Relaxed structures from a DFT study of interstitial H near the interface of amorphous Al2O3 on monolayer WSe2

They can include metastable forms and reference structures, such as a clean host or a free molecule. Learned potentials proposed many of the starting structures, and made any amorphous part.

A periodic cell (Al64H9O100Se32W16, charge +1), relaxed in r2SCAN+rVV10:
221
Lattice="13.1978 0 0 0 11.4296 0 0 0 19.3007" pbc="T T T"
H 8.9 9.379 0.234
Se 5.537 9.438 1.531
Se 0.63 0.849 1.614
Se 3.906 0.862 1.576
Se 7.203 0.896 1.558
Se 10.539 0.899 1.588
Se 2.253 3.707 1.583
Se 5.553 3.709 1.58
Se 8.859 3.739 1.618
Se 12.157 3.753 1.647
Se 3.904 6.547 1.552
Se 7.211 6.537 1.554
Se 0.602 6.567 1.591
Se 10.522 6.574 1.61
Se 2.254 9.428 1.559
Se 12.182 9.446 1.574
Se 8.871 9.43 1.721
W 2.265 5.611 3.243
W 5.561 5.616 3.237
W 7.136 8.435 3.214
W 0.616 8.48 3.243
W 3.911 8.463 3.204
W 5.571 11.335 3.227
W 8.858 11.42 3.238
W 0.624 2.769 3.277
W 3.905 2.765 3.253
W 7.2 2.77 3.259
W 10.513 2.78 3.28
W 8.858 5.646 3.273
W 12.156 5.639 3.291
W 10.58 8.456 3.264
W 2.278 11.322 3.25
W 12.165 11.336 3.264
Se 8.833 9.431 4.829
Se 0.634 0.853 4.915
Se 3.926 0.852 4.913
Se 7.199 0.866 4.923
Se 10.51 0.868 4.931
Se 2.271 3.722 4.939
Se 5.551 3.723 4.923
Se 8.846 3.729 4.94
Se 0.628 6.574 4.922
Se 3.912 6.57 4.895
Se 7.187 6.581 4.924
Se 2.288 9.4 4.89
Se 5.534 9.423 4.884
Se 12.185 9.439 4.937
Se 12.169 3.725 4.957
Se 10.511 6.591 4.958
H 1.452 8.23 7.199
H 1.723 11.221 7.183
H 9.567 6.301 7.505
O 12.351 0.594 7.675
H 7.461 8.472 7.771
O 6.988 9.325 7.78
O 9.724 10.275 7.751
O 1.495 10.523 7.813
O 1.419 2.188 7.893
O 9.475 5.45 7.94
O 1.357 7.67 7.982
Al 10.638 0.408 8.07
O 6.885 6.128 8.126
O 4.246 7.508 8.103
O 9.106 1.139 8.214
O 6.617 0.423 8.278
O 11.679 3.249 8.329
O 7.084 3.39 8.309
O 12.054 6.018 8.321
O 12.158 8.981 8.331
O 4.299 1.93 8.388
Al 12.987 2.176 8.447
Al 8.042 10.871 8.362
O 4.408 4.732 8.518
Al 5.34 8.934 8.497
O 4.23 10.294 8.602
Al 13.013 10.578 8.608
Al 5.389 3.292 8.701
Al 12.893 7.401 8.716
Al 10.942 4.753 8.832
Al 7.957 4.963 8.812
Al 5.381 6.304 8.889
Al 5.065 0.406 8.977
Al 2.754 7.334 9.03
Al 10.583 9.438 9.042
Al 2.627 2.007 9.069
Al 8.275 2.342 9.108
Al 2.462 10.273 9.385
O 9.332 3.705 9.531
O 11.364 11.026 9.645
O 2.297 5.849 9.825
O 5.954 8.007 9.828
O 9.772 8.194 9.87
O 2.712 0.477 10.016
O 0.737 10.08 10.037
O 8.369 10.469 10.098
O 13.162 1.723 10.216
Al 3.598 4.617 10.174
O 2.906 8.662 10.219
O 2.473 3.188 10.41
O 5.292 3.369 10.524
O 0.113 7.416 10.472
O 7.734 1.727 10.635
O 10.656 5.498 10.649
O 4.912 5.91 10.644
O 5.107 0.609 10.721
O 7.602 5.014 10.656
Al 1.011 5.968 11.109
Al 8.53 8.946 11.117
Al 11.959 0.716 11.151
Al 9.24 4.43 11.238
O 0.068 4.443 11.257
Al 10.703 7.244 11.281
Al 8.557 0.269 11.443
Al 13.184 9.195 11.388
Al 6.141 1.8 11.543
Al 0.913 2.782 11.497
Al 5.757 7.651 11.508
Al 6.021 4.736 11.584
Al 3.53 0.584 11.663
O 10.241 0.912 11.656
O 11.457 8.849 11.705
O 9.086 7.442 11.976
Al 2.996 8.636 12.012
O 6.904 8.916 12.03
O 10.447 3.46 12.154
Al 11.733 4.71 12.173
O 12.636 10.821 12.248
O 3.611 10.335 12.405
O 1.879 0.991 12.542
O 2.044 6.204 12.464
O 9.075 10.077 12.487
O 7.062 0.421 12.554
O 12.564 1.835 12.64
O 6.608 3.276 12.642
O 6.452 6.341 12.642
O 4.394 7.778 12.648
O 1.313 8.849 12.556
O 11.679 6.464 12.656
O 4.322 1.871 12.793
O 4.525 4.756 13.027
O 1.808 3.449 13.056
O 8.758 5.091 13.125
Al 10.835 9.993 13.072
Al 10.595 1.912 13.223
Al 8.114 6.731 13.167
Al 0.327 0.493 13.474
Al 7.386 9.641 13.609
Al 2.652 5.107 13.703
O 8.741 2.191 13.784
O 12.232 4.28 13.829
Al 5.02 6.456 13.815
Al 2.753 1.948 13.889
Al 5.207 3.201 13.915
Al 7.952 3.754 13.88
O 10.815 0.068 14.059
Al 7.514 0.991 14.137
Al 3.967 10.366 14.134
Al 11.826 7.062 14.288
Al 1.196 8.967 14.294
Al 0.502 3.55 14.364
O 7.916 8.021 14.363
O 10.988 8.682 14.378
O 5.598 9.947 14.634
O 0.508 10.545 14.714
O 3.583 6.188 14.839
O 7.948 10.866 14.794
O 3.35 0.449 14.865
O 6.153 1.801 14.932
O 0.956 1.861 14.853
O 6.571 4.305 14.862
O 2.895 9.094 14.853
O 11.005 2.315 14.981
O 3.676 3.191 14.953
O 1.426 4.91 15.028
O 0.231 7.639 14.952
Al 11.233 4.058 15.325
O 11.123 5.948 15.483
O 5.868 6.947 15.466
Al 10.663 0.651 15.74
O 9.446 4.178 15.948
Al 7.585 7.632 16.102
Al 10.586 8.943 16.119
O 12.824 3.612 16.25
O 8.989 1.204 16.425
Al 4.415 6.43 16.353
Al 5.786 10.143 16.412
Al 0.219 10.574 16.541
Al 8.259 10.923 16.538
Al 3.237 0.521 16.637
O 12.264 0.52 16.555
Al 0.301 1.853 16.645
Al 6.647 4.701 16.564
O 9.435 7.708 16.557
O 9.944 10.47 16.568
Al 6.103 1.767 16.705
Al 3.644 3.486 16.712
Al 0.913 4.824 16.704
Al 9.686 5.931 16.683
Al 3.05 8.96 16.669
Al 0.205 7.806 16.773
O 7.205 9.214 16.85
O 7.796 5.976 16.9
O 12.172 9.072 16.895
Al 8.994 2.825 17.031
O 4.873 4.794 17
O 1.364 9.17 17.019
O 4.09 10.387 16.977
O 6.619 0.152 17.093
O 1.532 0.505 17.079
O 4.352 1.874 17.166
O 7.178 3.104 17.268
O 2.057 3.652 17.361
O 3.766 7.604 17.376
O 0.387 6.267 17.48
O 10.542 5.486 18.165
H 11.465 5.778 18.172
O 10.256 2.865 18.251
O 12.834 2.184 18.401
H 11.837 2.383 18.354
H 10.451 3.827 18.404
H 0.048 2.924 18.87

A periodic cell (Al64H9O100Se32W16, charge -1), relaxed in r2SCAN+rVV10:
221
Lattice="13.1978 0 0 0 11.4296 0 0 0 19.3007" pbc="T T T"
Se 0.525 0.758 1.606
Se 3.817 0.77 1.573
Se 7.123 0.778 1.574
Se 10.415 0.782 1.597
Se 2.158 3.622 1.581
Se 5.471 3.616 1.585
Se 8.761 3.636 1.612
Se 0.497 6.479 1.589
Se 3.815 6.463 1.553
Se 7.125 6.474 1.571
Se 10.407 6.508 1.626
Se 2.159 9.336 1.563
Se 5.47 9.345 1.552
Se 8.773 9.346 1.569
Se 12.055 9.351 1.585
Se 12.042 3.663 1.651
W 3.811 2.673 3.25
W 2.167 5.529 3.24
W 5.464 5.53 3.24
W 0.512 8.387 3.242
W 3.82 8.37 3.211
W 7.114 8.387 3.226
W 2.181 11.238 3.245
W 5.469 11.247 3.236
W 8.759 11.244 3.246
W 0.524 2.679 3.268
W 7.115 2.672 3.266
W 10.402 2.681 3.283
W 8.758 5.539 3.274
W 12.058 5.555 3.291
W 10.41 8.408 3.268
W 12.07 11.249 3.264
Se 0.539 0.767 4.907
Se 3.825 0.766 4.915
Se 7.109 0.76 4.921
Se 10.408 0.764 4.927
Se 2.173 3.636 4.926
Se 5.457 3.63 4.92
Se 8.75 3.632 4.948
Se 12.067 3.633 4.947
Se 0.529 6.487 4.922
Se 3.816 6.48 4.898
Se 7.098 6.498 4.914
Se 10.403 6.511 4.942
Se 2.187 9.314 4.885
Se 5.451 9.33 4.883
Se 8.74 9.338 4.905
Se 12.074 9.349 4.925
H 1.504 8.136 7.124
H 1.779 11.237 7.158
H 9.564 6.237 7.449
O 12.374 0.625 7.677
H 7.506 8.596 7.712
O 7.012 9.431 7.786
O 9.746 10.305 7.788
O 1.545 10.572 7.82
O 1.449 2.206 7.891
O 9.489 5.421 7.95
O 1.395 7.686 7.975
Al 10.663 0.436 8.079
O 6.923 6.139 8.144
O 4.292 7.573 8.111
O 9.141 1.168 8.288
O 12.068 6.048 8.338
O 12.19 9.008 8.335
O 6.682 0.527 8.392
O 4.321 1.967 8.426
Al 13.015 2.202 8.439
O 11.708 3.278 8.362
O 7.078 3.394 8.368
Al 8.081 10.928 8.419
O 4.415 4.809 8.485
Al 5.384 8.991 8.511
O 4.288 10.357 8.635
Al 13.052 10.606 8.596
Al 5.377 3.358 8.715
Al 12.927 7.427 8.704
Al 10.96 4.777 8.849
Al 7.972 4.954 8.835
Al 5.417 6.351 8.885
Al 5.109 0.469 9.047
Al 2.796 7.366 9.028
Al 2.641 2.039 9.085
Al 10.619 9.464 9.064
Al 8.234 2.319 9.189
Al 2.509 10.313 9.387
O 9.318 3.698 9.572
O 11.415 11.047 9.648
O 2.332 5.883 9.824
O 6.024 8.076 9.834
O 9.792 8.23 9.893
O 2.767 0.512 10.037
O 0.782 10.114 10.027
O 8.394 10.503 10.15
O 0.007 1.747 10.203
Al 3.639 4.649 10.175
O 2.942 8.695 10.218
O 2.46 3.234 10.401
O 5.186 3.504 10.513
O 0.162 7.453 10.455
O 10.66 5.535 10.645
O 4.936 6.005 10.637
O 7.602 5.034 10.669
O 5.166 0.622 10.798
O 7.75 1.71 10.75
Al 12.007 0.74 11.135
Al 1.044 6.001 11.095
O 0.086 4.488 11.242
Al 8.545 8.982 11.162
Al 9.246 4.459 11.256
Al 10.712 7.281 11.282
Al 0.028 9.224 11.372
Al 8.624 0.271 11.535
Al 0.924 2.829 11.488
Al 5.786 7.681 11.508
O 10.299 0.959 11.627
Al 6.011 4.761 11.583
Al 3.558 0.605 11.693
O 11.503 8.878 11.691
Al 6.231 1.67 11.758
O 9.108 7.47 12.002
Al 3.023 8.655 12.014
O 10.495 3.503 12.138
O 6.929 8.95 12.072
Al 11.759 4.758 12.163
O 12.692 10.855 12.228
O 3.628 10.351 12.411
O 2.063 6.23 12.457
O 9.147 10.106 12.505
O 1.928 1.004 12.563
O 12.633 1.886 12.617
O 6.608 3.288 12.631
O 6.467 6.362 12.644
O 11.704 6.505 12.644
O 1.337 8.868 12.551
O 4.418 7.803 12.651
O 7.175 0.378 12.754
O 4.378 1.867 12.828
O 1.834 3.475 13.046
O 4.541 4.78 13.027
O 8.767 5.106 13.105
Al 10.886 10.018 13.067
Al 10.634 1.964 13.187
Al 8.121 6.755 13.185
Al 0.36 0.524 13.47
O 8.791 2.22 13.7
Al 2.672 5.128 13.691
Al 7.335 9.702 13.687
O 12.263 4.33 13.816
Al 5.038 6.475 13.818
Al 2.781 1.968 13.907
Al 5.25 3.222 13.935
Al 7.968 3.757 13.862
O 10.884 0.132 13.993
Al 3.969 10.378 14.145
Al 11.846 7.094 14.282
Al 1.209 8.989 14.291
Al 7.734 0.976 14.414
Al 0.518 3.571 14.351
O 7.898 8.025 14.385
O 11.029 8.715 14.364
O 5.59 9.931 14.605
O 0.53 10.572 14.701
O 6.594 4.345 14.84
O 3.582 6.217 14.82
O 2.902 9.102 14.845
O 3.372 0.467 14.875
O 0.999 1.895 14.851
O 6.234 1.855 14.941
O 11.04 2.357 14.939
O 0.252 7.659 14.947
O 3.703 3.214 14.951
O 1.449 4.925 15.021
O 7.923 10.764 14.996
Al 11.243 4.093 15.307
O 11.131 5.979 15.462
O 5.866 6.91 15.477
Al 10.695 0.684 15.68
O 9.447 4.207 15.898
Al 7.582 7.66 16.133
Al 10.596 9.006 16.103
O 8.895 1.288 16.177
O 12.829 3.645 16.233
Al 4.396 6.437 16.346
Al 5.847 10.176 16.377
O 10.04 10.578 16.435
O 12.308 0.586 16.51
Al 6.644 4.751 16.543
O 9.459 7.754 16.547
Al 0.231 10.614 16.533
Al 3.269 0.519 16.651
Al 6.097 1.803 16.712
Al 0.358 1.902 16.654
Al 3.636 3.496 16.71
Al 0.912 4.849 16.69
Al 9.696 5.969 16.665
Al 3.065 8.971 16.666
Al 0.222 7.842 16.771
O 7.823 5.995 16.893
O 7.087 9.124 16.95
O 12.191 9.105 16.88
O 4.11 10.382 16.947
Al 8.337 10.957 16.9
Al 8.967 2.847 16.965
O 4.86 4.804 16.991
O 1.378 9.207 17.006
O 6.547 0.196 17.079
O 1.561 0.527 17.08
O 4.341 1.903 17.17
O 7.171 3.155 17.261
O 2.028 3.63 17.328
O 3.692 7.572 17.371
O 0.405 6.296 17.464
O 10.55 5.445 18.119
O 10.244 2.808 18.163
H 11.452 5.783 18.196
H 11.844 2.344 18.327
H 10.451 3.762 18.34
O 12.846 2.199 18.391
H 8.601 11.082 18.499
H 0.006 2.93 18.913

A periodic cell (Al64H9O100Se32W16, net moment 1 μB), relaxed in r2SCAN+rVV10:
221
Lattice="13.1978 0 0 0 11.4296 0 0 0 19.3007" pbc="T T T"
Se 0.806 6.614 1.55
Se 4.088 6.569 1.549
Se 7.409 6.579 1.546
Se 5.735 9.459 1.534
Se 0.784 0.878 1.623
Se 4.079 0.893 1.558
Se 7.394 0.891 1.576
Se 10.694 0.879 1.609
Se 2.411 3.737 1.585
Se 5.732 3.726 1.577
Se 9.017 3.739 1.643
Se 2.416 9.459 1.559
Se 9.052 9.46 1.579
Se 12.33 9.468 1.608
Se 12.287 3.799 1.7
Se 10.704 6.605 1.712
W 4.071 2.789 3.243
W 5.758 5.648 3.228
W 2.429 5.653 3.239
W 4.088 8.489 3.191
W 7.374 8.485 3.207
W 2.457 11.365 3.241
W 5.727 11.362 3.218
W 10.627 2.746 3.309
W 0.788 2.793 3.283
W 7.366 2.781 3.271
W 8.98 5.633 3.294
W 12.438 5.73 3.317
W 0.793 8.481 3.252
W 10.683 8.531 3.288
W 9.036 11.363 3.259
W 12.334 11.361 3.288
Se 0.812 0.883 4.923
Se 4.099 0.885 4.908
Se 7.357 0.863 4.917
Se 2.442 3.75 4.927
Se 5.71 3.749 4.917
Se 12.319 3.759 4.945
Se 4.102 6.597 4.876
Se 7.357 6.625 4.929
Se 10.675 6.606 4.947
Se 2.471 9.439 4.879
Se 5.712 9.444 4.854
Se 8.986 9.438 4.897
Se 12.353 9.457 4.944
Se 10.662 0.851 4.971
Se 8.992 3.732 4.965
Se 0.867 6.628 4.975
H 1.371 7.471 7.023
H 1.721 11.042 7.037
H 9.527 6.233 7.372
O 12.358 0.594 7.673
H 7.446 8.568 7.66
O 9.69 10.29 7.747
O 6.95 9.395 7.788
O 1.476 10.526 7.814
O 1.38 2.281 7.913
O 9.435 5.45 7.923
Al 10.622 0.431 7.97
O 1.297 7.626 7.988
O 6.834 6.121 8.125
O 4.195 7.508 8.101
O 9.092 1.146 8.216
O 6.624 0.515 8.348
O 11.61 3.215 8.34
O 7.034 3.399 8.296
O 12.111 8.977 8.345
O 4.257 1.931 8.386
Al 12.951 2.182 8.436
O 12.028 5.991 8.352
Al 8.025 10.912 8.35
O 4.351 4.732 8.514
Al 5.305 8.932 8.466
O 4.221 10.308 8.599
Al 12.994 10.564 8.571
Al 5.34 3.298 8.665
Al 12.841 7.397 8.714
Al 10.891 4.736 8.798
Al 7.917 4.96 8.781
Al 5.329 6.302 8.867
Al 5.041 0.421 8.975
Al 2.7 7.332 9.022
Al 10.546 9.47 9.037
Al 2.586 2.012 9.058
Al 8.2 2.322 9.079
Al 2.434 10.282 9.348
O 9.27 3.699 9.502
O 11.333 11.045 9.63
O 5.913 8.01 9.806
O 2.276 5.854 9.86
O 9.743 8.223 9.878
O 2.673 0.481 10.007
O 0.705 10.091 10.022
O 8.329 10.487 10.097
O 13.122 1.739 10.223
Al 3.559 4.612 10.168
O 2.862 8.673 10.196
O 2.446 3.183 10.42
O 5.262 3.368 10.507
O 0.073 7.428 10.473
O 10.6 5.494 10.644
O 4.88 5.908 10.633
O 5.065 0.616 10.723
O 7.709 1.76 10.656
O 7.568 5.015 10.654
Al 11.91 0.709 11.119
Al 0.96 5.974 11.104
Al 8.483 8.957 11.097
O 0.015 4.447 11.24
Al 9.197 4.41 11.194
Al 10.651 7.248 11.268
Al 8.515 0.281 11.433
Al 13.144 9.206 11.367
Al 6.101 1.81 11.523
Al 0.871 2.797 11.465
Al 5.707 7.653 11.479
Al 5.989 4.739 11.55
Al 3.48 0.59 11.65
O 10.196 0.907 11.661
O 11.424 8.839 11.725
O 9.033 7.451 11.963
Al 2.957 8.671 11.981
O 6.85 8.923 12.008
O 10.381 3.459 12.149
Al 11.675 4.705 12.147
O 12.585 10.825 12.233
O 3.585 10.344 12.398
O 1.83 0.966 12.544
O 1.948 6.195 12.488
O 1.281 8.87 12.539
O 9.023 10.077 12.488
O 7.017 0.418 12.555
O 6.539 3.291 12.646
O 6.393 6.339 12.626
O 11.624 6.452 12.648
O 4.335 7.775 12.616
O 12.498 1.834 12.653
O 4.261 1.872 12.789
O 1.75 3.435 13.035
O 4.457 4.752 13.026
Al 8.053 6.744 13.144
Al 10.789 9.991 13.065
Al 10.547 1.906 13.21
O 8.709 5.115 13.163
Al 0.268 0.489 13.466
Al 7.334 9.677 13.575
Al 2.579 5.096 13.697
O 8.671 2.212 13.787
O 12.18 4.262 13.804
Al 4.943 6.443 13.77
Al 2.684 1.927 13.884
Al 5.126 3.185 13.893
Al 7.875 3.769 13.854
O 10.769 0.06 14.064
Al 7.458 1.001 14.14
Al 3.921 10.369 14.131
Al 0.447 3.516 14.336
Al 11.833 7.079 14.254
O 7.824 8.04 14.335
Al 1.164 8.979 14.279
O 10.917 8.651 14.367
O 5.545 9.944 14.634
O 0.448 10.539 14.703
O 3.511 6.21 14.808
O 7.887 10.876 14.796
O 3.305 0.444 14.868
O 0.918 1.849 14.851
O 6.09 1.812 14.931
O 3.609 3.177 14.935
O 6.539 4.321 14.893
O 0.213 7.645 14.923
O 2.852 9.104 14.853
O 10.896 2.32 14.975
O 1.38 4.859 15.033
Al 11.208 4.028 15.299
O 5.831 6.87 15.446
O 11.234 5.949 15.51
Al 10.624 0.644 15.745
O 9.4 4.276 15.98
Al 7.453 7.661 16.052
Al 10.497 8.897 16.1
O 12.73 3.596 16.236
Al 4.328 6.421 16.325
O 8.942 1.204 16.428
Al 5.725 10.144 16.415
O 12.232 0.541 16.544
O 9.3 7.589 16.457
O 9.878 10.432 16.538
Al 0.167 10.583 16.533
Al 8.206 10.927 16.547
Al 3.184 0.497 16.642
Al 6.46 4.641 16.599
Al 9.861 5.931 16.63
Al 6.037 1.75 16.707
Al 0.331 1.889 16.706
Al 3.515 3.419 16.69
Al 0.825 4.772 16.697
Al 2.986 8.966 16.676
Al 0.167 7.781 16.761
O 7.139 9.207 16.832
O 12.082 8.993 16.873
Al 8.944 2.84 17.017
O 4.701 4.759 16.98
O 1.294 9.17 17
O 4.037 10.382 16.98
O 6.564 0.147 17.085
O 1.489 0.468 17.077
O 4.29 1.856 17.156
O 7.4 6.046 17.211
O 7.111 3.102 17.262
O 1.878 3.432 17.264
O 3.757 7.625 17.345
O 0.486 6.263 17.447
H 7.702 6.106 18.137
O 10.226 2.832 18.197
O 10.151 5.482 18.254
O 12.781 2.15 18.419
H 11.784 2.314 18.361
H 10.368 3.759 18.487
H 10.482 6.093 18.926
H 13.131 2.82 19.026

A periodic cell (Al64H9O100Se32W16, net moment 1 μB), relaxed in r2SCAN+rVV10:
221
Lattice="13.1978 0 0 0 11.4296 0 0 0 19.3007" pbc="T T T"
Se 7.402 0.913 1.506
Se 4.065 6.55 1.491
Se 2.388 9.458 1.542
Se 5.689 9.475 1.543
Se 0.766 0.877 1.601
Se 4.052 0.889 1.552
Se 10.666 0.907 1.622
Se 2.392 3.737 1.573
Se 5.713 3.732 1.568
Se 8.996 3.765 1.637
Se 0.736 6.598 1.597
Se 7.376 6.587 1.555
Se 10.668 6.637 1.635
Se 9.017 9.473 1.565
Se 12.297 9.479 1.583
Se 12.284 3.792 1.669
W 5.771 0.007 3.201
W 4.053 2.789 3.229
W 2.446 5.654 3.223
W 5.699 5.653 3.215
W 4.02 8.418 3.174
W 0.754 8.519 3.235
W 7.349 8.501 3.196
W 2.413 11.356 3.228
W 8.976 11.378 3.241
W 0.763 2.784 3.272
W 7.345 2.753 3.255
W 10.643 2.806 3.297
W 9.012 5.68 3.276
W 12.295 5.679 3.306
W 10.656 8.533 3.267
W 12.327 11.368 3.273
Se 5.658 9.466 4.81
Se 0.793 0.881 4.92
Se 4.075 0.878 4.884
Se 10.635 0.875 4.93
Se 2.424 3.753 4.911
Se 5.694 3.75 4.898
Se 8.971 3.754 4.94
Se 0.794 6.612 4.901
Se 4.075 6.583 4.902
Se 7.329 6.629 4.894
Se 2.442 9.437 4.864
Se 8.956 9.455 4.879
Se 12.32 9.466 4.932
Se 7.362 0.881 4.953
Se 12.315 3.751 4.956
Se 10.647 6.645 4.96
H 1.337 7.458 6.997
H 1.739 10.969 7.015
H 9.515 6.212 7.386
H 7.442 8.571 7.638
O 12.353 0.589 7.666
O 9.691 10.291 7.747
O 6.947 9.393 7.793
O 1.477 10.508 7.82
O 1.38 2.28 7.914
O 9.426 5.429 7.937
Al 10.62 0.433 7.983
O 1.278 7.603 7.962
O 6.827 6.105 8.13
O 4.188 7.495 8.093
O 9.09 1.14 8.243
O 11.601 3.202 8.342
O 7.032 3.382 8.315
O 12.104 8.973 8.343
O 6.625 0.508 8.374
O 4.253 1.914 8.398
Al 12.95 2.177 8.429
O 12.015 5.978 8.356
Al 8.026 10.907 8.356
O 4.346 4.714 8.518
Al 5.301 8.919 8.457
O 4.216 10.294 8.607
Al 12.992 10.557 8.562
Al 5.336 3.281 8.674
Al 12.825 7.389 8.705
Al 10.882 4.721 8.812
Al 7.907 4.945 8.793
Al 5.32 6.289 8.87
Al 5.036 0.405 8.985
Al 2.686 7.325 8.998
Al 10.542 9.47 9.041
Al 2.579 2.003 9.066
Al 8.193 2.309 9.111
Al 2.431 10.273 9.356
O 9.267 3.686 9.531
O 11.336 11.044 9.63
O 2.259 5.849 9.838
O 5.896 7.996 9.803
O 9.746 8.214 9.88
O 2.673 0.471 10.017
O 0.696 10.097 10.025
O 8.353 10.476 10.105
O 13.127 1.739 10.215
Al 3.542 4.611 10.163
O 2.839 8.653 10.19
O 2.438 3.181 10.424
O 5.267 3.342 10.516
O 0.06 7.432 10.465
O 4.869 5.887 10.636
O 5.067 0.586 10.736
O 7.702 1.733 10.688
O 7.559 5.009 10.662
O 10.596 5.499 10.656
Al 11.926 0.705 11.111
Al 0.954 5.98 11.09
Al 8.496 8.948 11.102
Al 9.192 4.418 11.214
O 0.008 4.461 11.245
Al 10.658 7.257 11.271
Al 8.53 0.27 11.44
Al 13.141 9.209 11.368
Al 6.077 1.804 11.53
Al 0.852 2.81 11.47
Al 5.708 7.641 11.477
Al 5.981 4.716 11.562
Al 3.483 0.567 11.66
O 10.216 0.905 11.661
O 11.416 8.863 11.72
O 9.044 7.452 11.981
Al 2.941 8.631 11.979
O 6.865 8.902 12.003
O 10.394 3.473 12.162
Al 11.676 4.737 12.164
O 12.593 10.835 12.245
O 3.585 10.313 12.393
O 1.969 6.208 12.458
O 1.27 8.863 12.545
O 9.029 10.075 12.512
O 7.029 0.329 12.579
O 1.858 0.949 12.565
O 12.545 1.857 12.641
O 6.389 6.328 12.621
O 4.338 7.765 12.613
O 6.556 3.251 12.652
O 11.622 6.488 12.651
O 4.291 1.851 12.798
O 1.753 3.437 13.037
O 4.465 4.728 13.022
Al 8.043 6.739 13.141
Al 10.806 10.008 13.076
Al 10.565 1.926 13.194
O 8.691 5.102 13.159
Al 0.296 0.495 13.468
Al 7.359 9.687 13.552
Al 2.565 5.094 13.678
O 8.687 2.166 13.774
O 12.195 4.336 13.822
Al 4.929 6.422 13.758
Al 2.702 1.927 13.893
Al 5.154 3.176 13.916
Al 7.907 3.738 13.88
O 10.782 0.084 14.069
Al 7.463 0.971 14.129
Al 3.924 10.345 14.12
Al 0.431 3.52 14.342
Al 11.772 7.094 14.279
O 7.803 8.04 14.347
Al 1.154 8.971 14.287
O 10.915 8.703 14.39
O 5.566 9.927 14.629
O 0.466 10.548 14.71
O 3.492 6.191 14.792
O 2.857 9.088 14.85
O 3.328 0.424 14.868
O 0.946 1.86 14.859
O 10.988 2.365 14.916
O 6.512 4.216 14.881
O 0.18 7.648 14.934
O 7.88 10.843 14.877
O 6.113 1.718 14.979
O 3.64 3.145 14.955
O 1.386 4.862 15.026
Al 11.193 4.1 15.316
O 5.801 6.823 15.396
O 11.065 6.002 15.49
Al 10.733 0.745 15.717
O 9.417 4.21 15.944
Al 7.458 7.486 16.014
Al 10.506 8.958 16.134
O 12.744 3.623 16.238
Al 4.326 6.384 16.304
O 9.054 1.34 16.399
Al 5.733 10.174 16.374
O 12.29 0.585 16.549
O 9.278 7.745 16.519
Al 0.195 10.599 16.544
Al 8.363 11.187 16.53
Al 3.209 0.492 16.64
Al 6.55 4.649 16.572
O 9.932 10.52 16.592
Al 0.387 1.922 16.714
Al 3.569 3.411 16.707
Al 0.843 4.79 16.689
Al 9.626 5.964 16.676
Al 3.007 8.948 16.67
Al 6.082 1.725 16.751
Al 0.158 7.805 16.765
O 7.717 5.918 16.876
O 12.11 9.059 16.882
O 4.764 4.749 16.979
O 6.76 8.859 17.029
O 1.318 9.17 16.998
O 4.069 10.375 16.973
O 6.677 0.078 17.126
O 1.525 0.479 17.089
Al 8.977 2.923 17.09
O 4.335 1.828 17.178
O 7.139 3.079 17.29
O 1.914 3.449 17.254
O 3.739 7.582 17.329
O 0.418 6.265 17.445
H 6.812 8.765 17.994
O 10.414 5.535 18.174
O 10.268 2.906 18.252
H 11.283 5.913 18.345
O 12.831 2.19 18.421
H 11.837 2.376 18.377
H 10.453 3.854 18.463
H 0.011 2.843 19.027
